Calculated properties

With HSE06, we obtain for BaSrCdAs2 in Cmc21 (-3% biaxial strain in the (001) plane) a computed smallest direct gap of 1.170 eV, an energy relative to the unstrained cell of 15.79 meV/atom and a mean in-plane stress, positive in tension of -2.827 GPa. With WC, we obtain for ScKF4 in P4/mmm (on the lattice of ScAgF4) a computed smallest direct gap of 5.379 eV.